Compound, Case, Theory, Remark, Result
amorphous In-Zn-O with In:Zn = 1:5, "Zn atom (neighbours O at 1.92, 1.93, 1.99 and 2.00 Å; H at 2.12 Å; nearest metal Zn at 2.69 Å; 2.12 Å from the defect) at interstitial H (charge 0; as H on metal; nearest metals Zn at 1.7 Å, Zn at 1.8 Å, Zn at 2.1 Å, Zn at 3.0 Å and Zn at 3.1 Å)", LAK on r2SCAN geometries, a learned potential made the glass; the structure isn't a minimum in HSE06; this form is never the stable one in HSE06, l = 0 component of the spin population in the atom's PAW augmentation sphere -0.005 electrons; p-orbital spin population in the atom's PAW sphere -0.005 electrons; d spin density integrated over the atom's PAW sphere 0.032 electrons
gas-phase dissociation BiMe3 → BiMe2 + CH3, -, B2GP-PLYP-D3(BJ)//ωB97X-D3(BJ), not checked against measurements, energy required to break the bond at T = 0 K 2.11 eV
"loss of one Cl atom from adsorbed AlH(CH3)Cl to the surface, forming AlH(CH3)* and Cl*, on Al-terminated Al3Ti(110)", -, optB88-vdW//rev-vdW-DF2, this method puts whole depositions too far uphill, "reaction energy E_rxn, non-interacting separate adsorbates 0.23 eV"
the gas-phase reaction Zr(OMe)3(OEt) → Zr(OH)(OMe)3 + C2H4, -, transition-state theory on ωB97M-V//PBE0-D3(BJ), not checked against measurements, log10[k∞(200 °C)/s⁻¹] -16.9; log10[k∞(300 °C)/s⁻¹] -11.4; log10[k∞(400 °C)/s⁻¹] -7.6